Computed values

Crystal & Case & Functional & Remark & Core-level W 4f7/2 binding-energy shift (relative to W bonded to O and 4 Cl in gaseous WOCl4, after adding the adsorbate-free surface's work function) [eV] \\
\hline
Ru(0001) with one hcp-bound O atom per four top-layer Ru atoms (2×2 periodicity) & W atom (in Cl3OW; bonded to O and 3 Cl, and to O and Ru of the surface) of reacted WOCl4 (split into Cl3OW (on O and Ru) and Cl (on Ru)), coverage 0.99 per nm² & PBEsol ΔSCF on r2SCAN+rVV10 geometries & not checked against measurements; other products may be lower; less sure for a transition metal in a compound & -4.43 \\